formula, space group, case, functional, remark, result
cubic MgScZnIn, F-43m, "Au_{Mg} center, site fraction 1/8", HISS, -, DOS within ~0.4 eV of E_F 0.279 states/eV per atom
tetragonal Sr4SbP2, I-42d, "P_{Sb}[0] center, 28 atoms per supercell", DFT-HSE06, -, DOS within ~0.4 eV of E_F 0.642 states/eV per atom
monoclinic Sr2IrGa2, C2/m, "V_{Ga}[0] center (9-fold site), 30 atoms per supercell", HSE12s, -, DOS within ~0.4 eV of E_F 0.566 states/eV per atom
tetragonal Mg4AuCu, I422, -, DFT-HSE06, -, DOS within ~0.4 eV of E_F 0.309 states/eV per atom
tetragonal Sr2Pt3Ga4Sn, P-4m2, -, DFT-r2SCAN, -, DOS within ~0.4 eV of E_F 0.441 states/eV per atom
φ-AgIn2, I4/mcm, "W substituting for In, 1 in 16", DFT-PBEsol, -, DOS within ~0.4 eV of E_F 0.472 states/eV per atom
trigonal HfOsP, P31m, "V_{Os}[0] center, 27 atoms per supercell", DFT-PBEsol, -, DOS within ~0.4 eV of E_F 0.424 states/eV per atom
tetragonal PdGa4Al, I4/mcm, "In_{Pd} center, site fraction 1/4", r2SCAN+rVV10, doubtful, DOS within ~0.4 eV of E_F 0.270 states/eV per atom
tetragonal NiAgCu2, P4/mmm, -, MS0, -, DOS within ~0.4 eV of E_F 0.675 states/eV per atom
rhombohedral BaMo6Te8, R-3, "Mo_{Te}[0] center (3-fold site), 30 atoms per supercell", DFT (LDA), "doubtful: the average over energy may be far from the value at the Fermi level itself, and can even change the other way", DOS within ~0.4 eV of E_F 0.313 states/eV per atom
hexagonal LaYSc6, P-6m2, "La_{Sc}[0] center (site 2 of 2), 24 atoms per supercell", DFT-HSE06, -, DOS within ~0.4 eV of E_F 1.232 states/eV per atom
tetragonal Ti2MnIr2CuGa2, P-4m2, -, DFT-PBEsol, -, DOS within ~0.4 eV of E_F 0.388 states/eV per atom
monoclinic HfZr2O, C2, -, SG4, -, DOS within ~0.4 eV of E_F 0.640 states/eV per atom; mixing enthalpy with respect to P6322 Zr3O and P6322 Hf3O 0.728 meV atom⁻¹
tetragonal MgHf12In3, P4/mmm, "In_{Hf}[0] center (site 2 of 5), 32 atoms per supercell", DFT-r2SCAN, -, DOS within ~0.4 eV of E_F 0.815 states/eV per atom
tetragonal YPd5Si, P4/mmm, "Si_{Pd}[0] center (11-fold site), 28 atoms per supercell", DFT-PBEsol, -, DOS within ~0.4 eV of E_F 0.290 states/eV per atom
tetragonal Nb8V, I4/mmm, "W_{Nb} center (14-fold site), 12.5% W doping", DFT-PBEsol, -, DOS within ~0.4 eV of E_F 1.266 states/eV per atom
VGe2, P6222, -, DFT-PBEsol, -, DOS within ~0.4 eV of E_F 0.524 states/eV per atom; polycrystalline shear modulus in the Voigt-Reuss-Hill approximation 113.9 GPa; polycrystalline Young's modulus (Hill) 272.7 GPa; single-crystal elastic constant C11 286.0 GPa; single-crystal elastic constant C12 66.15 GPa; single-crystal elastic constant C13 71.41 GPa
monoclinic LaZn5Ga7, C2, "V_{Ga}[0] center (next to 5 Ga, 2 La and 5 Zn), 26 atoms per supercell", HSE12s, -, DOS within ~0.4 eV of E_F 0.288 states/eV per atom
rhombohedral Pt3Pd5, R-3m, -, DFT-r2SCAN, -, DOS within ~0.4 eV of E_F 1.567 states/eV per atom
full-Heusler LiIrGa2, -, "Si_{Ga} center, site fraction 1/16", DFT-PBEsol, -, DOS within ~0.4 eV of E_F 0.404 states/eV per atom
tetragonal Sr2IrCu3Ga4, P-4m2, "Cu_{Ga}[0] center (site 3 of 3), 30 atoms per supercell", BEEF-vdW, -, DOS within ~0.4 eV of E_F 0.491 states/eV per atom
rhombohedral CoPdGe4, R-3m, -, DFT (LDA), -, DOS within ~0.4 eV of E_F 0.413 states/eV per atom
monoclinic V2Co2RhPt, Pm, -, AM05, -, DOS within ~0.4 eV of E_F 1.087 states/eV per atom
YCu3Al2, Cmcm, -, r2SCAN+SOC, -, DOS within ~0.4 eV of E_F 0.386 states/eV per atom